the thulium rhodium germanide Tm4Rh7Ge6 (space group Im-3m) was studied in DFT (r2SCAN), where its reflectance dip wavelength equals 440 nm and its reflectance R(λ_dip) equals 44 %.
Within r2SCAN+rVV10, PaHTe2 (space group R3m) is found to have a mean Bader charge on protactinium atoms of 1.89 e, a mean Bader charge on hydrogen atoms of -0.54 e and a mean Bader charge on tellurium atoms of -0.68 e.